DFT (r2SCAN) run on SrLa2Zn3 in P4/mmm finished: absorption of a small sphere in water (400 to 700 nm) = 24 μm²/μm³, absorption of a small sphere in water (700 to 1350 nm) = 5.4 μm²/μm³
DFT (r2SCAN) run on BiCGaY4 in Cmcm finished: absorption of a small sphere in water (400 to 700 nm) = 16 μm²/μm³, absorption of a small sphere in water (700 to 1350 nm) = 5.6 μm²/μm³
DFT (r2SCAN) run on intermetallic SrCoAl2 in Cmcm finished: absorption of a small sphere in water (400 to 700 nm) = 24 μm²/μm³, absorption of a small sphere in water (700 to 1350 nm) = 6.7 μm²/μm³
DFT (r2SCAN) run on intermetallic Sc2Pd in Pnma finished: absorption of a small sphere in water (400 to 700 nm) = 20 μm²/μm³, absorption of a small sphere in water (700 to 1350 nm) = 6.2 μm²/μm³